Computed values

Q: What does PBE+U give for Gd2Pt4Hg2As3 [I41/amd]?
A: The cell volume per atom is 21.1 A^3/atom.

Q: What does SevenNet-l3i5 (machine-learned potential) give for ZnNiCo2Sc4 [R-3m, No. 166]?
A: The cell volume per atom is 16.3 A^3/atom.

Q: What does MS-B86bl give for Cs2NaAgF6 [Fm-3m]?
A: The cell volume per atom is 19.1 A^3/atom.

Q: What does r²SCAN give for CoMn15 [Cmmm, No. 65] (remark: doubtful)?
A: The cell volume per atom is 13.5 A^3/atom.